First-principles data

| formula | space group | case | method | lowest q = 0 optical phonon frequency ν_opt (minus sign if imaginary) [cm^-1] |
|---|---|---|---|---|
| tetragonal Ta3Pd2 | I4/mmm, no. 139 | ε_biax = +1% in the (001) plane | hybrid DFT (HSE06) | 99.13 |